bulk LaCl3 (space group P63/m), etch reaction LaCl3(s) + N2H4(g) → LaCl3(N2H4)(g) / rev-vdW-DF2//r2SCAN+rVV10 (remark: only r2SCAN+rVV10 has a lab check's verdict) / ΔE_overall per atom removed: 1.93 eV
(01-12) face of α-AlF3 after addition of one AlF3 formula unit, reaction Al* + 3 F* + NH3(g) → AlF2(NH2)(g) + HF(g) at the added Al atom (originally bonded to 5 F), 1.92 nm² supercell / HSE06-D3(BJ)//r2SCAN+rVV10 (remark: r2SCAN+rVV10 missed its lab check on which materials etch) / ΔE_overall per atom removed: 3.99 eV